Simulation summary

When *Ir(CH<sub>2</sub>CHCH<sub>2</sub>)<sub>3</sub> → *Ir(CH<sub>2</sub>CHCH<sub>2</sub>)<sub>2</sub>(CH<sub>2</sub>CHCH) + *H on NH*-precovered Ir(111), 5.6 NH* nm⁻² (surface cell area 1.61 nm²) is calculated with optB88-vdW//rev-vdW-DF2 (remark: the same calculation in rev-vdW-DF2 missed its lab check on clean surfaces' barriers; the layer has a lower arrangement that the search missed; the search may have missed a lower arrangement of the layer; the clean surface was searched harder than the layer; it binds differently on the clean surface), the ΔE<sub>a</sub>,app (covered − clean), with gas-phase reference states is 1.07 eV.
When the surface reaction SiH<sub>4</sub>* → SiH<sub>3</sub>* + H* over Mo(321) in the presence of 1.8 adsorbed acac groups per nm² (1.67 nm² cell, acac: acetylacetonate) is calculated with RPBE//rev-vdW-DF2 (remark: the layer has a lower arrangement that the search missed; the clean surface's value is doubtful; the clean surface's cell may differ in width), the ΔE<sub>a</sub>,app (covered − clean), with gas-phase reference states is 0.89 eV.